{"compound": "C on N's site in a stack of amorphous HfO2 between TiN(001) electrodes", "system": "electrode plane in contact with the oxide, interface 1, first shell of 5 Ti, defect coverage 8.6×10¹³ cm⁻²", "method": "PBEsol", "remark": "one site in one model; not checked against measurements", "E_form at the electrode EF vs. graphite and molecular N2 [eV]": 2.25}
{"compound": "polar orthorhombic (Pca21) HfO2 with Mg on 3.12% of the cation sites and W on 3.12% of the cation sites", "system": "stress-free, one quasi-random Hf30MgWO64 cell, single domain, axis 1 the long one and 3 along the polarization as counted from fluorite", "method": "PBEsol", "remark": "not checked against measurements", "C44 [GPa]": 87, "C55 [GPa]": 87, "C66 [GPa]": 126}
{"compound": "alpha-phase Al2O3 with a clean exposed (0001) plane", "system": "ordered monolayer of the carboxylic acid C12H25NO2 (R-COOH → RCOO* + H*, R = 11-aminoundecyl, H* on a surface anion), molecules packed at 2.56 per nm², 1 to a cell", "method": "rev-vdW-DF2", "remark": "this kind of calculation missed its lab check; such changes were mostly too negative", "work function change upon coating (vacuum level shift, no band bending) [eV]": -0.88}
{"compound": "the reaction Rh(acac)* + H* → Rh* + Hacac* on Rh(100)", "system": "Hacac: acetylacetone (enol), acac: acetylacetonate", "method": "r²SCAN+rVV10//rev-vdW-DF2", "remark": "this method puts whole depositions too far uphill", "reaction energy with each species adsorbed separately [eV]": 0.17}
{"compound": "unsupported 5-cation-layer slab model of the (111) surface of cubic fluorite CeO2 (Fm-3m)", "system": "51 Å² surface cell, 3 HCl added to each of the top and bottom faces", "method": "one-shot HSE06 on r²SCAN+rVV10 orbitals and geometries", "remark": "not checked against measurements", "surface formation energy (mean of both faces, relative to the crystal and free HCl at 0 K) [J/m²]": -0.15, "ΔE relative to bulk Fm-3m fluorite and free HCl (0 K) [meV per cation]": -46.9, "integral adsorption energy per HCl, starting from the uncovered film (negative for exothermic uptake) [eV]": -1.009}
{"compound": "a free-standing (011) film of 8 cation layers cut from polar orthorhombic (Pca21) Hf0.5Zr0.5O2", "system": "polar axis c, Hf and Zr in alternate planes, with 5 H2O taken up on each face per 37 Å² cell", "method": "r²SCAN+rVV10", "remark": "not checked against measurements; the bare film is only metastable; some molecules are loosely bound and turn easily; sensitive to the arrangement of H", "ionization energy shift with respect to the bare film (referenced to the bulk band edge, average of both faces) [eV]": 0.25}
{"compound": "amorphous Ga-Zn-O with Ga:Zn = 2:1", "system": "Ga atom (with a share of the trapped electrons; neighbours O at 1.89, 1.89 and 1.92 Å; nearest metal Ga at 2.51 Å; 1.46 Å from the defect) at an O vacancy (charge 0; the missing O was bonded to 2 Ga and 1 Zn; nearest metals Ga at 1.5 Å, Ga at 1.6 Å, Zn at 3.3 Å, Ga at 3.3 Å and Ga at 3.5 Å)", "method": "LAK ΔSCF on r²SCAN geometries", "remark": "not checked against measurements; a learned potential made the glass", "Ga 2p XPS binding energy shift vs. the mean over Ga atoms in the defect-free film [eV]": -0.67}
{"compound": "Co(OAc)2 + OAc dissociation channel of the isolated Co(OAc)3 molecule", "method": "ωB97M-V//ωB97X-D3(BJ)", "remark": "not checked against measurements", "bond dissociation energy D_0 [eV]": 2.22}
{"compound": "amorphous Ga-Zn-O with Ga:Zn = 5:1", "system": "O atom (bonded to 3 Ga; 2.94 Å from the defect) at an O vacancy (charge +2; the missing O was bonded to 3 Ga; nearest metals Ga at 2.1 Å, Ga at 2.6 Å, Ga at 2.7 Å, Ga at 2.9 Å and Ga at 3.8 Å)", "method": "r2SCAN", "remark": "not checked against measurements; a learned potential made the glass; includes a lasting rearrangement of the glass; without the cell's charged background, about 0.2 eV higher per unit of positive charge; with the core hole its sign may differ", "initial-state contribution to the O 1s binding energy shift from the average over O atoms in the defect-free film [eV]": 1.28, "initial-state oxygen 1s core-electron binding energy minus that of the same atom without the defect [eV]": 0.05}
{"compound": "near-interface Ga dangling bond backed by three N, SiO2 on the polar faces of GaN", "system": "0.7 Å into the GaN from interface 1, the Ga face, (0001), of GaN against SiO2, total charge 0, reaction: among the atoms of Ga-H + HF, a step that breaks Ga-H and F-H and forms Ga-F, Ga-H and H-H", "method": "r²SCAN+rVV10", "remark": "one path at one site in one model; an end point may not be fully relaxed; the path dips below its start; not checked against measurements", "E(initial) w.r.t. isolated passivated site (q = 0) + gas-phase HF [eV]": -0.95}
{"compound": "an O vacancy in amorphous In-Ta oxide (In:Ta = 5:1)", "system": "mean over 4 sites with 3 In around the O site", "method": "HSE06", "remark": "a learned potential made the glass; not checked against measurements", "smallest single-jump barrier for the vacancy to move, charge +2 [eV]": 0.57}
{"compound": "SiO2 (amorphous, Si:OH = 6:1, model formula Si36O75H6)", "system": "reaction Si-O + CH3OH → Si-OCH3 + H-O of one molecule with one Si-O bond, scissile bond of 1.61 Å chosen to give a low-energy product, attacked Si center 4-fold coordinated by O, departing O 2-fold by Si with a bond angle of 141°", "method": "transition-state theory on r²SCAN+rVV10", "remark": "not checked against measurements; the glass is a bond-switching model; no tunnelling or back reaction", "log₁₀ A (pre-exponential factor A in s⁻¹, with zero-point correction, 25 °C)": 14.8, "log₁₀ k (k in s⁻¹, from the reactant complex, 400 °C)": 7.5, "log10 of the rate in s⁻¹, normalized per bond, at the equilibrium gas loading for 1 bar and 400 °C": 0.2, "log₁₀ A (pre-exponential factor A in s⁻¹, with zero-point correction, 400 °C)": 13.8, "log₁₀ k (k in s⁻¹, from the reactant complex, 900 °C)": 9.9, "log10 of the rate in s⁻¹, normalized per bond, at the equilibrium gas loading for 1 bar and 900 °C": 2.0}